Computed values

With PBEsol, we obtain for the clean MgO(100) surface with an adsorbed Au_2 cluster (most stable cluster geometry obtained, surface reaction not included) (remark: the same calculation in r2SCAN+rVV10 missed its lab check) an island binding energy per atom with respect to well-separated adatoms (> 0 if bound) of 1.03 eV, an energy to remove one atom from the cluster as an isolated adatom of 2.06 eV, a formation energy per atom with respect to bulk metal of 1.53 eV and an E<sub>b</sub>/n relative to isolated gas-phase atoms (positive = bound) of 2.20 eV.

Calculations on the gas-phase dissociative electron attachment e⁻ + SeCl(NMe2) → Se(NMe2) + Cl⁻ with PBE0-D3(BJ)//ωB97X-D3(BJ) (remark: not checked against measurements) yield a minimum energy thermochemically required for the reaction at 0 K of -0.95 eV.

Calculations on an O atom (bonded to 2 In, 1 Ga and 1 Zn; 2.82 Å from the defect) at an O vacancy holding two H (charge +2; as one H on metal and a hydroxyl; the missing O was bonded to 2 In and 1 Zn; nearest metals In at 2.0 Å, In at 2.1 Å, Zn at 2.3 Å, In at 3.2 Å and Zn at 3.3 Å) in In-Ga-Zn oxide (amorphous, 5:1:3 metal atomic ratio) with LAK on r²SCAN geometries (remark: such values missed their lab check; a learned potential made the glass) yield a C_Q (e²qQ/h) of ¹⁷O of 2.69 MHz.

With r²SCAN on r²SCAN+rVV10 geometries, we obtain for intact adsorbed HCOOH on Si(100)-(2×1), with one OH and one H on each dimer, and every OH on the same side of the row (coverage 0.85 per nm²) (remark: at best metastable, as a reacted form is lower) a ΔE<sub>vac</sub> (adsorbate-covered minus adsorbate-free surface) of 0.05 eV.

With r²SCAN+rVV10//rev-vdW-DF2, we obtain for the cyclo[CH(SiCl<sub>2</sub>)CHCHCHCH](a) → Cp(a) + SiCl<sub>2</sub>(a) step on a Mo<sub>3</sub>Si(110) slab with Si termination (remark: the same calculation in rev-vdW-DF2 missed its lab check; the barrier may be far too high, as the path may not begin at the reactant's lowest pose) a reaction barrier measured from the adsorbed reactant of 1.11 eV.

With PBE0-D3(BJ)/SMD//B3LYP-D4, we obtain for the aqueous cleavage of the Hf-O bond of Hf(OH)3-OAl(OH)2(H2O) (a cluster model of doped or mixed HfO2) by acid hydrolysis with H3O⁺ (3 extra explicit H2O, [etchant] = 1 M, hydrolysis pathway) (remark: this method missed its lab check; the change with temperature is unreliable; the metal has fewer neighbors than in many solids, so may react far more easily than its film; the metal may hold too few waters; ωB97M-V's barriers on metals are below measured ones; forms with a further bridge, which can be much lower, were left out) a log10(k<sub>Eyring</sub>/s⁻¹) per bond at 80 °C with 1 mol/L etchant of 5.4 and a log10(k<sub>Eyring</sub>/s⁻¹) per bond at 160 °C with 1 mol/L etchant of 6.6.

Calculations on an H atom (neighbours Ga at 1.60 Å (which has 3 O); nearest O at 2.80 and 2.90 Å) at an O vacancy holding one H (charge +1; as H on metal; the missing O was bonded to 2 In and 1 Ga; nearest metals Ga at 1.8 Å, In at 2.3 Å, In at 2.4 Å, Ga at 3.3 Å and In at 3.4 Å) in amorphous InGaZnO4 of low density (5.24 g/cm³) with r2SCAN (remark: such values missed their lab check, which had only other elements; a learned potential made the glass) yield a nuclear quadrupole coupling constant C_Q of ²H of 0.068 MHz and a quadrupolar asymmetry parameter η<sub>Q</sub> of 0.03.

With PBEsol ΔSCF on r²SCAN+rVV10 geometries, we obtain for a C atom (in C14H17Ru; bonded to H, 2 C and Ru; one of 7 alike) of the adsorbed product of the step Ru(EtCp)2 → C14H17Ru* + H* (Ru(EtCp)2 dissociates at a C-H bond of an ethyl's CH3) on pristine Ir(111) (surface coverage 0.98 nm⁻²) (remark: its lab check passed, but had no case like this; the product may have lower forms; a charge-transfer final state, so the main line may lie higher) a C 1s BE (vs. E<sub>F</sub>, one-point calibration to experiment) of 284.76 eV.

With r²SCAN+rVV10, we obtain for one triplet O2 molecule in amorphous silicon oxycarbide with 9% C and no H (modelled as Si42C10O64) (remark: not checked against measurements; the glass is a bond-switching model; the search can miss sites where the gas takes an electron or reacts; in some cells the barrier is only a lower bound for its path) a median E<sub>a</sub> for permeation (highest transition state on the easiest route through the glass vs. the free gas, n = 5 cells) of 0.31 eV, a permeation barrier including zero-point energy, from the gas phase to the top of the easiest path through the glass (median over 5 cells) of 0.35 eV, a median E<sub>a</sub> for diffusion (highest transition state on the easiest route through the glass vs. the most stable site, n = 5 cells) of 0.63 eV and a zero-point-corrected migration barrier (maximum along the most favorable pathway through the glass, referenced to the deepest site, median of 5 simulation cells) of 0.66 eV.

With PBEsol, we obtain for layered hexagonal (held flat) GaN with La on 4.17% of the cation sites (stress-free, one quasi-random Ga46La2N48 cell) (remark: not checked against measurements) a cell length a of 3.347 angstrom and a unit-cell edge c of 4.760 angstrom.

With PBEsol, we obtain for randomly distributed substitutional W on Hf sites in HfN (space group #225) (2.9 defects per 100 lattice sites, i.e. 6% of the Hf sublattice) a density of 14.3 g/cm^3 and a volume change relative to the perfect crystal with the same number of lattice sites (uncertainty at least 0.5 percentage points) of -0.8 %.

With r2SCAN, we obtain for the intrinsic-type stacking fault on the (111) plane of AlSb (space group #216) (10×10²⁰ h⁺/cm³ in the valence band) (remark: not checked against measurements) a fault energy per unit area of 25.6 mJ/m².